r2SCAN run on Ge-for-Al substitution at the (211) twin boundary in θ-CuAl2, on the most open Al site of the GB, 1 solute/0.74 nm² (remark: not checked against measurements) finished: segregation energy relative to a substitutional site in bulk CuAl2 (negative = favorable segregation) = 0.03 eV